DFT results

Cu4Pb2SeSTe4 in Cm, #8
functional: r2SCAN meta-GGA
avg. NN distance at the Pb site (4 neighbors): 2.863 Å

MgPb3TeSe3 in Pm
functional: DFT (PBEsol)
avg. NN distance at the Pb site (4 neighbors): 3.050 Å

Pb3Zn4Te7 in Cm
functional: HSE06 hybrid DFT
avg. NN distance at the Pb site (4 neighbors): 3.161 Å

PbGeSi3 in C2/m, #12
functional: r2SCAN meta-GGA
avg. NN distance at the Pb site (4 neighbors): 2.707 Å

Mg2Pb5S5Se2 in Cm, #8
functional: r2SCAN meta-GGA
avg. NN distance at the Pb site (4 neighbors): 2.947 Å

SrMg3PbN4 in Cm, #8
functional: r2SCAN meta-GGA
avg. NN distance at the Pb site (4 neighbors): 2.191 Å

PbCaFeN2 in C2/m
functional: DFT (PBEsol)
remark: doubtful
avg. NN distance at the Pb site (4 neighbors): 2.641 Å